Calculated properties

Calculations on monoclinic Zr₄Ta₂SiC₄ (space group C2/m) (at p = 2 GPa) with HSE03+SOC yield a N(E) within ~0.4 eV of E_F of 0.286 states/eV per atom.
With SCAN, we obtain for rhombohedral HgTlN₃O₆ (space group R3) (remark: doubtful) a hole effective mass (harmonic mean over directions) of 1.337 m₀.